Calculated properties

When an O atom (bonded to 1 Ga and 2 Zn; 3.67 Å from the defect) at interstitial H (charge -1; as a hydroxyl; nearest metals Zn at 2.5 Å, In at 2.9 Å, Ga at 3.3 Å, Ga at 3.4 Å and Zn at 3.6 Å) in InGaZnO4 (amorphous, low density, 4.75 g/cm³) is calculated with HSE06 on r²SCAN geometries (remark: such values missed their lab check; a learned potential made the glass; it may ionize in a larger cell; metals trap two of the electrons, and in HSE06 such forms are almost never as stable as charge +1), the C_Q (e²qQ/h) of ¹⁷O is 4.68 MHz.